Computed values

rev-vdW-DF2 on r²SCAN+rVV10 geometries run on borophosphosilicate glass with three B and two P to 14 Si (modelled as Si28B6P4O75), one Xe atom, at one cell's bottleneck, in a ring of 7 Si, 1 B, 3 P and 11 O atoms, centred 2.22 Å from the nearest atom of the undisturbed glass, closest contact Xe to O 2.84 Å (remark: not checked against measurements; the glass is a bond-switching model) finished: permeation activation energy E_P (maximum along the most favorable pathway through the glass, measured from the free gas) = 1.61 eV, migration barrier from the lowest-energy site to the highest saddle point on the most favorable path through the glass = 1.63 eV